Calculated properties

Ba₂ScBiTi₂O₉ (space group Cmmm, #65) was studied in r2SCAN, where its V/N equals 12.9 Å³/atom.

FeCo₃Pd₄Ni₆ (space group Pm, #6) was studied in SevenNet-l3i5 (machine-learned potential), where its compression modulus equals 167 GPa.